{"formula": "Na2AgPd3Al4", "sg": "P-4m2", "xc": "r2SCAN", "E_f [eV/atom]": -0.4}
{"formula": "Nb2SiSe2", "sg": "R-3m, no. 166", "xc": "r²SCAN+D3(BJ)", "E_f [eV/atom]": -0.7}